Ge3Si7 [Cm], arsenic on the silicon site (site 6 of 7), 1 in every 21 substituted by DFT-PBE → theoretical E_gap (HOMO-LUMO) 0.000 eV, theoretical largest gap near E_F 0.206 eV; vs lab value: Si0.70Ge0.30 (alloy, amorphous): optical gap 1.5 eV (film, hydrogenated amorphous alloy)
Li2RhGa [F-43m], (110) face, film 6.3 angstroms in thickness by DFT-PBE (remark: doubtful: it includes the strain energy of another functional's geometry) → surface energy γ 1.03 J/m^2
orthorhombic Ag2SO4 by HSE06@PBE → theoretical direct band gap 3.221 eV
GeSi2N4 [P21/m], (010) face, film 4.5 angstroms in thickness by DFT-PBE → conduction band minimum below the vacuum level 5.17 eV